Simulation summary

cerium nickel aluminum silicide (Ce₂Ni₄AlSi₃) (space group P4̄m2, #115) was studied in DFT (r2SCAN), where its highest magnetic moment on any atom equals 0.45 μB, its saturation magnetisation μ_0M_s equals 0.00 T, its magnitude of the spin polarization at the Fermi level equals 0.00 % and its energy of the lowest non-ferromagnetic order relative to the ferromagnetic state equals -4 meV per magnetic atom.
the Gd-Pd-In compound GdPdIn (space group P6̄2m, #189) was studied in DFT (r2SCAN), where its highest magnetic moment on any atom equals 7.14 μB, its saturation magnetisation μ_0M_s equals 1.31 T, its magnitude of the spin polarization at the Fermi level equals 11 % and its energy of the lowest non-ferromagnetic order relative to the ferromagnetic state equals 7 meV per magnetic atom.
zirconium tantalum chromium carbide (Zr₇Ta₈CrC₁₆) (space group P1̄, #2) was studied in DFT-PBEsol, where its highest magnetic moment on any atom equals 1.83 μB, its saturation magnetisation μ_0M_s equals 0.00 T, its magnitude of the spin polarization at the Fermi level equals 0.00 % and its energy of the lowest non-ferromagnetic order relative to the ferromagnetic state equals -11 meV per magnetic atom.
Within DFT (r2SCAN), the Ca-Ir-Zn compound Ca₂Ir₂Zn (space group Immm, #71) (remark: the magnetic order is undecided) is found to have a highest magnetic moment on any atom of 0.32 μB, a saturation magnetisation μ_0M_s of 0.00 T, a magnitude of the spin polarization at the Fermi level of 0.00 % and an energy of the lowest non-ferromagnetic order relative to the ferromagnetic state of -1 meV per magnetic atom.
Within DFT (r2SCAN), Cu24Ti3Mo4TcSe32 (space group I-42m) is found to have a highest magnetic moment on any atom of 0.94 μB, a saturation magnetisation μ_0M_s of 0.02 T, a magnitude of the spin polarization at the Fermi level of 99 % and an energy of the lowest non-ferromagnetic order relative to the ferromagnetic state of 14 meV per magnetic atom.
copper vanadium telluride (CuV₂Te₄) (space group Pm, #6) was studied in r2SCAN+rVV10, where its highest magnetic moment on any atom equals 1.93 μB, its saturation magnetisation μ_0M_s equals 0.25 T, its magnitude of the spin polarization at the Fermi level equals 41 % and its energy of the lowest non-ferromagnetic order relative to the ferromagnetic state equals 10 meV per magnetic atom.
scandium zirconium antimonide (ScZr₂Sb) (space group P4₂/mmc, #131) was studied in r2SCAN+rVV10 (remark: the magnetic order is undecided), where its highest magnetic moment on any atom equals 0.06 μB, its saturation magnetisation μ_0M_s equals 0.01 T, its magnitude of the spin polarization at the Fermi level equals 0.00 % and its energy of the lowest non-ferromagnetic order relative to the ferromagnetic state equals 0.0 meV per magnetic atom.
Within DFT (r2SCAN), Zn16Hf15VO48 (space group P1) (remark: the magnetic order is undecided) is found to have a highest magnetic moment on any atom of 0.77 μB, a saturation magnetisation μ_0M_s of 0.01 T and an energy of the lowest non-ferromagnetic order relative to the ferromagnetic state of 0.0 meV per magnetic atom.
Within DFT (r2SCAN), Ag16 Ge8 Hg7 Pd1 S32 (space group P1, #1) is found to have a highest magnetic moment on any atom of 0.79 μB, a saturation magnetisation μ_0M_s of 0.00 T and an energy of the lowest non-ferromagnetic order relative to the ferromagnetic state of -2 meV per magnetic atom.
Within DFT (r2SCAN), G-phase Ti₆Co₇Al₁₆ is found to have a highest magnetic moment on any atom of 0.32 μB, a saturation magnetisation μ_0M_s of 0.11 T and a magnitude of the spin polarization at the Fermi level of 51 %.
Zr2Au3 (space group P4/nmm) was studied in r2SCAN+rVV10 (remark: the magnetic order is undecided), where its highest magnetic moment on any atom equals 0.13 μB, its saturation magnetisation μ_0M_s equals 0.03 T, its magnitude of the spin polarization at the Fermi level equals 21 % and its energy of the lowest non-ferromagnetic order relative to the ferromagnetic state equals 2 meV per magnetic atom.
Within DFT (r2SCAN), Nb1 O28 Si8 Y7 (space group P1, #1) (remark: the magnetic order is undecided) is found to have a highest magnetic moment on any atom of 1.02 μB, a saturation magnetisation μ_0M_s of 0.04 T and an energy of the lowest non-ferromagnetic order relative to the ferromagnetic state of 0.0 meV per magnetic atom.
the Tc-Fe-Rh compound Tc₂FeRh (space group I4̄m2, #119) was studied in DFT (r2SCAN), where its highest magnetic moment on any atom equals 2.87 μB, its saturation magnetisation μ_0M_s equals 0.00 T and its magnitude of the spin polarization at the Fermi level equals 0.00 %.
the Y-Au compound Y₃Au (space group Pnma, #62) was studied in DFT (r2SCAN), where its highest magnetic moment on any atom equals 0.06 μB, its saturation magnetisation μ_0M_s equals 0.05 T, its magnitude of the spin polarization at the Fermi level equals 10 % and its energy of the lowest non-ferromagnetic order relative to the ferromagnetic state equals 6 meV per magnetic atom.
Within DFT (r2SCAN), CuTa₂O₆ (copper(II) tantalate) (space group P4₂/mnm, #136) is found to have a highest magnetic moment on any atom of 0.72 μB, a saturation magnetisation μ_0M_s of 0.00 T and an energy of the lowest non-ferromagnetic order relative to the ferromagnetic state of -16 meV per magnetic atom.
Fe2NiB (space group Pnma) was studied in DFT (r2SCAN), where its highest magnetic moment on any atom equals 2.51 μB, its saturation magnetisation μ_0M_s equals 1.55 T, its magnitude of the spin polarization at the Fermi level equals 36 % and its energy of the lowest non-ferromagnetic order relative to the ferromagnetic state equals 109 meV per magnetic atom.
Within DFT (r2SCAN), rubidium tungsten chloride (RbWCl₆) (space group C2/c, #15) (remark: the magnetic order is undecided) is found to have a highest magnetic moment on any atom of 0.59 μB, a saturation magnetisation μ_0M_s of 0.05 T and an energy of the lowest non-ferromagnetic order relative to the ferromagnetic state of 0.0 meV per magnetic atom.
indium rhenium selenide (In₁₇ReSe₂₇) (space group P1, #1) was studied in r2SCAN+rVV10, where its highest magnetic moment on any atom equals 1.40 μB, its saturation magnetisation μ_0M_s equals 0.00 T and its energy of the lowest non-ferromagnetic order relative to the ferromagnetic state equals -3 meV per magnetic atom.
copper cobalt oxide (Cu₂CoO₅) (space group C2/c, #15) was studied in DFT (r2SCAN), where its highest magnetic moment on any atom equals 0.83 μB, its saturation magnetisation μ_0M_s equals 0.00 T and its energy of the lowest non-ferromagnetic order relative to the ferromagnetic state equals -23 meV per magnetic atom.
Within r2SCANh, Ag16 Be7 Cr1 Ge8 S32 (space group I4̄, #82) (remark: the magnetic order is undecided) is found to have a highest magnetic moment on any atom of 3.27 μB and a saturation magnetisation μ_0M_s of 0.04 T.
Within DFT (r2SCAN), barium lanthanum manganese oxide (BaLa₂MnO₅) (space group P4/mbm, #127) is found to have a highest magnetic moment on any atom of 2.51 μB and a saturation magnetisation μ_0M_s of 0.25 T.
Within DFT (r2SCAN), Co8Rh15VS32 (space group R-3m) (remark: the magnetic order is undecided) is found to have a highest magnetic moment on any atom of 2.13 μB, a saturation magnetisation μ_0M_s of 0.02 T and an energy of the lowest non-ferromagnetic order relative to the ferromagnetic state of -94 meV per magnetic atom.
orthorhombic CoTe2 (space group Pnnm) was studied in DFT (r2SCAN), where its highest magnetic moment on any atom equals 1.17 μB, its saturation magnetisation μ_0M_s equals 0.17 T, its magnitude of the spin polarization at the Fermi level equals 100 % and its energy of the lowest non-ferromagnetic order relative to the ferromagnetic state equals 86 meV per magnetic atom.
Within r2SCAN+U, gadolinium bismuth chromium oxide (GdBiCr₂O₈) (space group Imm2, #44) is found to have a highest magnetic moment on any atom of 6.87 μB, a saturation magnetisation μ_0M_s of 0.35 T and an energy of the lowest non-ferromagnetic order relative to the ferromagnetic state of -2 meV per magnetic atom.